Computed values

Crystal, Space group, System, Method, Remark, Result
a-ZrO2, -, "reaction Zr-O + H2S → Zr-SH + H-O of one molecule with one Zr-O bond, a single 1.96 Å bond, picked for its low product energy, between the attacked Zr (bound to 6 O) and the leaving O (bound to 2 Zr, bond angle 146°)", PBE0-D3(BJ) on r2SCAN+rVV10 geometries, the same calculation in r2SCAN+rVV10 missed its lab check on reaction energies; a learned potential made the glass; other bonds change too; the search is unsure in glasses with a metal, "energy of reaction from the separated gas molecule and glass, negative when energetically favored 0.03 eV"
a single Cr adatom on Al(100), -, -, transition-state theory on PBEsol with r2SCAN+rVV10's prefactor, "the same calculation in r2SCAN+rVV10 missed its lab check on barriers; the prefactor is assumed, and may be tenfold off", "atomic exchange rate per path, adatom with surface atom, at 25 °C 2e+10 s⁻¹; atomic exchange rate per path, adatom with surface atom, at 100 °C 6e+10 s⁻¹; atomic exchange rate per path, adatom with surface atom, at 250 °C 2.1e+11 s⁻¹"
otherwise H-covered Si(001)-2×1 with unrebonded SB steps, -, "reaction GaCl3(g) → GaCl2* + Cl* (dissociative adsorption) at two neighbouring atoms of a step's edge (bare Si and bare Si), 4.73 nm² cell", r2SCAN+rVV10, this method missed its lab check on barriers; a barrierless path may exist; a higher saddle may lie on the way; a spin crossing wasn't calculated; the saddle covers only a later part of the step; the saddle covers only part of the step, "reverse barrier height Eb,rev 0.45 eV"
"AlCl3 adsorbed on (111)-oriented, Al/Sc-terminated Al3Sc after prior adsorption of 5.2 I atoms per nm²", -, slab cell with a surface area of 1.16 nm², RPBE//rev-vdW-DF2, the same calculation in rev-vdW-DF2 missed its lab check on clean surfaces; it binds differently on the clean surface, shift in adsorption energy vs. the clean surface (positive if weaker) 0.76 eV
cubic diamond (C), -, "point defect Pd_{C}, charge -2, spin 1, about C3v symmetry, nucleus: C with 4 C at 1.52 to 1.55 Å, 4.0 Å from the atom with the most spin, mean of 3 alike", DD-PBE0 on HSE06 geometries, -, ¹³C isotropic hyperfine parameter a_iso 10.7 MHz; dipolar ¹³C hyperfine coupling constant T (A∥ = a_iso + 2T) 0.96 MHz; ∫(ρ↑ − ρ↓) dV over the atom's Voronoi cell 0.016 electrons
"polar orthorhombic (Pca21) HfO2 with Al on 3.12% of the cation sites, Y on 3.12% of the cation sites and compensating vacancies on 1.56% of the O sites", -, "stress-free, one quasi-random Hf30AlYO63 cell, uniform polarization reversal with the polar and spacer layers swapping roles", HSE06 on r2SCAN+rVV10 geometries, "not checked against measurements; may be too low, as this method's own top may lie elsewhere; another path to the same state is lower", ferroelectric switching barrier 44.4 meV per formula unit
ZrSiO4, #141, "(P_{Si}–H_{i}) defect complex, charge -1, spin 1/2, about C1 symmetry, nucleus: O with 1 P at 1.58 Å and 2 Zr at 2.25 to 2.36 Å, 2.36 Å from the atom with the most spin", hybrid DFT (HSE06), this charge is never the stable one, p-projected spin magnetization within the atom's PAW sphere 0.001 electrons
a-GeS2, -, one Ne atom, PBE0-D3(BJ) on r2SCAN+rVV10 geometries, "not checked against measurements; a learned potential made the glass; in some cells the top is approximate, as no saddle converged, or the barrier is only a lower bound for its path", "median Ea for permeation (highest transition state on the easiest route through the glass vs. the free gas, n = 5 cells) 0.30 eV"
"Ge-doped Zn2SnO4 (P4122), 12.5% Ge_Zn, 3.1×10²¹ cm⁻³", -, "neutral dopants periodically arranged on sites of symmetry 2 with 4-fold oxygen coordination, undoped lattice constants from r2SCAN, SOC omitted", LAK on r2SCAN geometries, "not checked against measurements; another form is close in energy, and other methods may prefer it", "theoretical Ē(Ge s, gap) − EV 2.06 eV; theoretical lower edge of the Ge s gap level relative to the VBM 1.21 eV; theoretical upper limit of the Ge s impurity level in the bandgap, referenced to the VBM 2.55 eV; fractional occupation of the Ge s level in the band gap 100 %; Ge-atom weight of the Ge s gap level 31 %"
V_O–2F complex near the interface of a-Hf0.5Zr0.5O2 on a-SiO2, -, 1.2 Å from interface 1 on the amorphous Hf0.5Zr0.5O2 side, hybrid DFT (HSE06), one site in one model; a nearby site is lower; a lower state of another sort isn't counted; a lower structure may be missing; includes a wider rearrangement of the stack; not checked against measurements, "passivation reaction energy referenced to F2 molecules, with the Fermi level at mid-gap of amorphous Hf0.5Zr0.5O2 (negative = exothermic) -7.85 eV; passivation energy from 2 HF with H2 as by-product, negative when exothermic, Fermi level mid-gap in amorphous Hf0.5Zr0.5O2 -2.04 eV"
IrH(PF3)4* → Ir(PF3)4* + H* on Ir(111) already carrying 5.6 × 10¹⁴ NH/cm², -, slab cell with a surface area of 1.61 nm², RPBE//rev-vdW-DF2, "the layer has a lower arrangement that the search missed; the search may have missed a lower arrangement of the layer; the reactant is unbound in this method, so this means little", activation energy from the adsorbed reactant 0.84 eV
corundum (Al2O3), -, "(C_{O}–Cu_{i}) defect complex, charge 0, spin 1/2, about C1 symmetry, nucleus: Cu with 1 C at 1.91 Å, 5 O at 2.04 to 2.10 Å and 2 Al at 2.21 to 2.23 Å, part of the defect and with the most spin", PBEsol on HSE06 geometries, -, ∫(ρ↑ − ρ↓) dV over the atom's Voronoi cell 0.365 electrons
TiTaN2, I41/amd, "Ag migration by the vacancy mechanism, an ordered alloy, on N's site, paired with a vacancy of N", optB86b-vdW on r2SCAN geometries, not checked against measurements, "Eb(solute–vacancy), with Eb > 0 for attraction 0.63 eV"
clean C54 TiSi2(001) surface, -, "C atom (in C3H9Si; bonded to 3 H and Si; one of 2 alike) of reacted SiMe3(OMe) (split into C3H9Si (on Si and Ti) and CH3O (on Ti)), surface coverage 0.64 nm⁻²", RPBE ΔSCF on r2SCAN+rVV10 geometries, "not checked against measurements; the thin slab distorts; the surface is metastable, as it has a lower form; other products may be lower", "core-level C 1s binding-energy shift (relative to C bonded to 3 H and Si in gaseous SiMe3(OMe), after adding the adsorbate-free surface's work function) -1.89 eV"
C on O's site near the interface of amorphous Al2O3 on β-Ga2O3(-201), -, 0.8 Å on the β-Ga2O3 side of interface 1, hybrid DFT (HSE06), one site in one model; one charge is only metastable; this method missed its lab check, ε(-1/-2) − E_VBM(β-Ga2O3) 5.07 eV
InP, -, "(P_{In}–P_{In}) defect complex, charge 0, C1 symmetry, local vibrational mode: the 6th highest of 15 found about its light atoms, mostly of atoms other than the defect's P and P, in a phonon gap", DFT (r2SCAN), further local modes may be missing, kinetic-energy fraction of the mode carried by the higher-contributing of 2 P atoms 2.29 Å from the defect's P 0.44; modal kinetic energy fraction (one P at 2.27 Å from the defect P) 0.09; modal kinetic energy fraction (one P at 2.22 Å from the defect P) 0.08; modal kinetic energy fraction (one P at 2.19 Å from the defect P) 0.04; mode localisation by kinetic energy fraction on the more weakly participating of 2 P neighbours 2.29 Å from the defect's P 0.04; share of the mode's kinetic energy on the defect's P with the shorter distance to its nearest P 0.03
clean W(110), -, "C atom (bonded to 2 H and C, and to 2 W of the surface) of intact adsorbed C2H4, surface coverage 0.88 nm⁻²", RPBE ΔSCF on r2SCAN+rVV10 geometries, "its lab check passed, but had no case like this", C 1s core-level binding energy relative to EF (calibrated against one experimental peak) 284.16 eV
Mo(110)/w-Al0.67Sc0.33N(0001)/Mo(110) capacitor in short circuit, -, "8 cation planes thick, ordered alloy with zigzag chains of the rarer cation, bcc Mo strained to fit the film, abrupt single-domain model, with 1/3 N removed and 1/3 O added for each outermost cation at its top interface, polarized toward the top interface, at the interface that the polarization points toward", r2SCAN+rVV10, not checked against measurements, areal density of contacts between aluminum in the film and molybdenum in the electrode 16.9 per nm²; minimum Al(film)–Mo(electrode) interatomic distance d_min 2.66 angstrom; mean contact distance between the film's aluminum and the electrode's molybdenum atoms 2.90 angstrom; areal density of contacts between scandium in the film and molybdenum in the electrode 15.7 per nm²; minimum Sc(film)–Mo(electrode) interatomic distance d_min 2.74 angstrom; mean contact distance between the film's scandium and the electrode's molybdenum atoms 3.40 angstrom
a 3-atom Re cluster on Cu(100), -, "lowest form found, unreacted with the surface", RPBE, the same calculation in r2SCAN+rVV10 missed its lab check, "energy released per atom when isolated adatoms aggregate into the cluster (positive if exothermic) 1.63 eV; energy cost of splitting off one atom as an isolated adatom 2.18 eV; energy per atom relative to the bulk metal 2.73 eV; average binding energy per atom of the supported cluster, free-atom reference (positive = bound) 4.31 eV"
ZnInGaO4, #160, "point defect Y_{Zn}, ordered model, q = +1", r2SCAN + T-matrix, "not checked against measurements; the defect's scattering is probably a little low; a charged defect's resonance can depend on the cell's size; the real, disordered material conducts heat much less well", "lowest resonant phonon-scattering frequency, sharp or broad, from the scattering phase shifts 5.4 THz"
interstitial H in amorphous In-Mg oxide (In:Mg = 5:1), -, mean over O sites bonded to 2 In + 1 Mg, DFT (r2SCAN), a learned potential made the glass; not checked against measurements, "energy referenced to the average over O sites, charge +1 -0.46 eV"
β-Si3N4(0001) with 6.0 NH2 and 6.0 NH per nm², -, "reaction Si-N-H* + BCl3 → Si-N-BCl2* + HCl (next cycle's ligand exchange; following N-H* + SiCl4 → N-SiCl3* + HCl and then N-SiCl3* + NH3 → N-SiCl2(NH2)* + HCl and then N-SiCl2(NH2)* + NH3 → N-SiCl(NH2)2* + HCl and then N-SiCl(NH2)2* + NH3 → N-Si(NH2)3* + HCl; the grafted Si is bonded to one NH of the surface), 1.50 nm² cell", HSE06-D3(BJ)//r2SCAN+rVV10, not checked against measurements, "reactant Ead (negative for exothermic adsorption) -1.86 eV; E_rxn (non-interacting reactants to non-interacting products) -0.68 eV; final-state energy with the by-product desorbed, referenced to the isolated reactants (best site found) -0.85 eV; reaction energy from isolated reactants to adsorbed products (before desorption) -0.97 eV; desorption energy of the gaseous byproduct 0.29 eV"
a-InZnO (In:Zn = 5:1), -, "In atom (bonded to 6 O; 2.84 Å from the defect) at an O vacancy holding two H (charge +2; as one H on metal and a hydroxyl; the missing O was bonded to 3 In; nearest metals In at 1.9 Å, In at 2.2 Å, In at 2.7 Å, In at 3.1 Å and In at 3.3 Å)", LAK on r2SCAN geometries, "such values missed their lab check, which had only other elements; a learned potential made the glass", quadrupole coupling constant C_Q of ¹¹⁵In 202 MHz
amorphous indium gallium zinc oxide with an atomic ratio of In:Ga:Zn = 1:3:6, -, "O atom (neighbours Ga at 1.86 Å (which has 4 O), Ga at 1.88 Å (4 O), Zn at 1.90 Å (4 O)), defect-free, melt-quenched sample 5, broadened by 1 eV, energy scale aligned to the experimental peak of ZnO", LAK with a full core hole on r2SCAN geometries, not checked against measurements; a learned potential made the glass, X-ray absorption cross-section σ at O K-edge peak 1 of 2 1.18 Mb; oxygen K-edge photoabsorption cross section at peak 2 of 2 0.38 Mb